First-principles data

Formula; Case; Theory; Remark; Result
initially bare Si(100), with buckled dimers (p(2×2)), then modified (added HCl: 6.8 per nm²); recoil ejection of Cl from the surface, kick along the outward normal to the Cl atom, which has 1 Cl-Si bond to the surface and is outermost, 1.18 nm² cell at 0 K, one trajectory after a recoil of 4.811 eV, the departing fragment being the kicked atoms with any ligands that hung on them, less any that have broken away; r2SCAN molecular dynamics; -; "magnetic moment within the departing fragment's atomic spheres at 10.19 fs 0.00 μB; magnetic moment within the departing fragment's atomic spheres at 22.07 fs 0.00 μB; magnetic moment within the departing fragment's atomic spheres at 35.23 fs 0.00 μB; magnetic moment within the departing fragment's atomic spheres at 57.23 fs 0.00 μB; magnetic moment within the departing fragment's atomic spheres at 116.63 fs 0.06 μB; magnetic moment within the departing fragment's atomic spheres at 233.23 fs 0.08 μB"
HF-modified H:Si0.5Ge0.5(100)-(2×1) (2.4 added HF/nm², originally one H per dimer atom); recoil ejection of F from the surface, kick along the outward normal to the F atom, which has 1 F-Si bond to the surface and is outermost, 1.22 nm² cell at 0 K, one trajectory after a recoil of 5.374 eV, the departing fragment being the kicked atoms with any ligands that hung on them, less any that have broken away; r2SCAN molecular dynamics; may be off, as the trajectory didn't conserve energy well; "magnetic moment within the departing fragment's atomic spheres at 7.6 fs 0.00 μB; magnetic moment within the departing fragment's atomic spheres at 16.44 fs 0.00 μB; magnetic moment within the departing fragment's atomic spheres at 32.94 fs 0.00 μB; magnetic moment within the departing fragment's atomic spheres at 112.44 fs 0.05 μB"